Calculated properties

At the HSE06-D3(BJ)//r2SCAN+rVV10 with a ωB97M-V cluster correction level, the reaction Mg-O-H* + SiMe3(NMe2) → Mg-O-SiMe3* + HNMe2 (next cycle's ligand exchange; following O-H* + MgCp2 → O-Mg(C5H5)* + CpH and then O-Mg(C5H5)* + H2O → O-Mg(OH)* + CpH; the grafted Mg is bonded to two O and one OH of the surface) on α-cristobalite SiO₂(101) surface with 4.9 single silanol groups/nm² (simulation box cross-sectional area: 1.63 nm2) (remark: not checked against measurements; the reference surface relaxed to a lower form; the starting fragment isn't quite the equation's) shows an energy change on reactant adsorption (adsorbed minus separated) of -0.98 eV.

According to r2SCAN+rVV10, the etch step Br2(g) → Br (on a further Si) + Br (on a further Si), with the surface's Si-Si parted, and Si-H formed (the first reaction of Br2 near the Si-Si back bond of (*Si)SiBr3; once the site has reacted with 2 HBr) on H-terminated Si(100)-(2×1) (one H per dimer atom) (simulation box with 1.18 nm² in-plane area) (remark: not checked against measurements) has an energy change on adsorption of the intact reactant (negative if bound) of -0.37 eV and an E_rxn (product minus isolated reactants) of -0.75 eV.

At the HSE06-D3(BJ)//r2SCAN+rVV10 level, the etch step (*Ge)2(*GeH)Ge(SH) + HF(g) → (*Ge)(*GeH)GeF(SH) + *GeH (HF breaking the Ge-Ge back bond) on half-SH, half-H terminated Ge(100)-(2×1) surface (one of each per dimer, every SH on the same side of the row) (one Ge atom whose starting neighbours are S at 2.26, Ge at 2.45, Ge at 2.46 and Ge at 2.50 Å, A = 1.28 nm²) (remark: not checked against measurements) shows an energy of adsorption before the reaction step (negative if bound) of -0.43 eV, an energy change from the separated reactants to the product of 0.60 eV and an energy change of reaction from isolated reactants to product, best site found of 0.38 eV.

According to HSE06-D3(BJ)//r2SCAN+rVV10 with a ωB97M-V cluster correction, the etch step (*N)SiF3 + HF(g) → *NH + SiF4(g) (HF breaking the last Si-N back bond; once the site has reacted with 2 HF) on (0001)-oriented β-Si₃N₄ capped with F and NH at respective areal densities of 6.0 and 6.0 per nm² (simulation box with 1.50 nm² in-plane area) (remark: not checked against measurements) has an energy change on adsorption of the intact reactant (negative if bound) of -0.31 eV, an overall reaction energy (isolated reactants to isolated products) of -0.75 eV, a ΔE_rxn from isolated reactants to adsorbed products (before desorption) of -1.01 eV and an E_des of the gaseous product of 0.26 eV.